First-principles data

Q: What does ωB97M-V//ωB97X-D3(BJ) give for the gas-phase dissociation ZnMe(NMe2)⁻ → Zn(NMe2) + CH3⁻ (remark: not checked against measurements; the ion is at best metastable)?
A: The dissociation energy at 0 K is 2.90 eV.

Q: What does ωB97M-V//ωB97X-D3(BJ) give for the gas-phase dissociation GaMe2(OMe)⁻ → GaMe2⁻ + OCH3 (remark: not checked against measurements; the ion is at best metastable)?
A: The dissociation energy at 0 K is 3.01 eV.

Q: What does ωB97M-V//ωB97X-D3(BJ) give for the gas-phase dissociation InMe(vinyl)⁻ → InMe⁻ + C2H3 (remark: not checked against measurements)?
A: The dissociation energy at 0 K is 2.75 eV.

Q: What does ωB97M-V//ωB97X-D3(BJ) give for the splitting of TiO(OH)⁺ in vacuum into neutral TiO and the OH cation (remark: not checked against measurements)?
A: The dissociation energy at 0 K is 10.43 eV.

Q: What does ωB97M-V//ωB97X-D3(BJ) give for the gas-phase dissociation SiF3(NiPr2)⁺ → SiF3 + NiPr2⁺ (rearranged) (remark: not checked against measurements)?
A: The dissociation energy at 0 K is 1.19 eV.

Task: estimate the ωB97M-V//ωB97X-D3(BJ) result for OH elimination from gaseous WF2(OH)⁺ yielding WF2⁺ (remark: not checked against measurements; a ground state's spin is unsure; spin-contaminated).
Answer: dissociation energy at 0 K 5.35 eV

Q: What does ωB97M-V//ωB97X-D3(BJ) give for the gas-phase dissociation HfCl3(NEtMe)⁻ → HfCl2(NEtMe) + Cl⁻ (remark: not checked against measurements)?
A: The dissociation energy at 0 K is 2.36 eV.

Task: estimate the ωB97M-V//ωB97X-D3(BJ) result for the gas-phase dissociation AlMe2Cl⁺ → AlMeCl⁺ + CH3 (remark: not checked against measurements).
Answer: dissociation energy at 0 K 0.94 eV

Task: estimate the ωB97M-V//ωB97X-D3(BJ) result for the gas-phase dissociation ZnH(SMe)⁻ → ZnH⁻ + SMe (remark: not checked against measurements).
Answer: dissociation energy at 0 K 2.63 eV

Q: What does ωB97M-V//ωB97X-D3(BJ) give for the dissociation of gaseous GeCl3(NH2)⁺ into GeCl2(NH2) and Cl⁺ (remark: not checked against measurements)?
A: The dissociation energy at 0 K is 6.91 eV.

Task: estimate the ωB97M-V//ωB97X-D3(BJ) result for the gas-phase reaction AsF4⁻ → AsF3⁻ + F (remark: not checked against measurements).
Answer: dissociation energy at 0 K 5.21 eV

Q: What does ωB97M-V//ωB97X-D3(BJ) give for the gas-phase dissociation Htriaz⁻ → (CH3)2CHNHNNC(CH3)2 + H⁻ (parent molecule: 1,3-diisopropyltriazene) (remark: not checked against measurements; more diffuse functions might bind the anion more; the ion is at best metastable)?
A: The dissociation energy at 0 K is 1.85 eV.